{"formula": "monoclinic C₁₅H₁₅NO", "sg": "P2₁, monoclinic", "xc": "r2SCAN+rVV10 shifted to the HSE06 gap", "n (λ = 589 nm, E at 24° to a)": 1.74, "refractive index along the b axis at 589 nm": 1.78, "RI at 589 nm (42° from the c axis)": 1.80}